1. Si2N2O, recoiling Si atom, sinoite structure, axes c < b < a, bonded to 3 N and 1 O, 200-atom cell at 0 K, kicked along [0.4 -1 0.14], 32° from pointing at a bonded neighbour, on a line that passes 0.5 Å from the Si atom 3.0 Å ahead: r2SCAN molecular dynamics greatest kinetic energy of any other atom (after a recoil of 11.9 eV) 2.8 eV, greatest kinetic energy of any other atom (after a recoil of 17.2 eV) 4.1 eV, greatest kinetic energy of any other atom (after a recoil of 20.6 eV) 4.8 eV, greatest kinetic energy of any other atom (after a recoil of 24.8 eV) 5.8 eV, greatest kinetic energy of any other atom (after a recoil of 29.7 eV) 6.8 eV, greatest kinetic energy of any other atom (after a recoil of 35.7 eV) 7.9 eV
2. AlSb (F-43m), recoiling Al atom, bonded to 4 Sb, 144-atom cell at 0 K, kicked about 3° off [-1-1-1], 68° from pointing at a bonded neighbour, on a line that passes 2.3 Å from the Sb atom 4.6 Å ahead: r2SCAN molecular dynamics greatest kinetic energy of any other atom (after a recoil of 6.31 eV) 0.5 eV, greatest kinetic energy of any other atom (after a recoil of 6.91 eV) 0.2 eV, greatest kinetic energy of any other atom (after a recoil of 7.57 eV) 0.8 eV, greatest kinetic energy of any other atom (after a recoil of 8.29 eV) 0.6 eV, greatest kinetic energy of any other atom (after a recoil of 9.95 eV) 1.1 eV, greatest kinetic energy of any other atom (after a recoil of 11.9 eV) 2.1 eV
3. WSe2, recoiling Se atom, 2H polytype, bonded to 3 W, 150-atom cell at 0 K, at r2SCAN+rVV10's lattice, kicked along [0.7 0.3 -1 0.48], 31° from pointing at a bonded neighbour, on a line that passes 0.9 Å from the Se atom 4.6 Å ahead: r2SCAN molecular dynamics greatest kinetic energy of any other atom (after a recoil of 6.91 eV) 2.1 eV, greatest kinetic energy of any other atom (after a recoil of 11.9 eV) 3.9 eV, greatest kinetic energy of any other atom (after a recoil of 20.6 eV) 6.6 eV, greatest kinetic energy of any other atom (after a recoil of 24.8 eV) 7.7 eV, greatest kinetic energy of any other atom (after a recoil of 29.7 eV) 8.9 eV, greatest kinetic energy of any other atom (after a recoil of 35.7 eV) 10.2 eV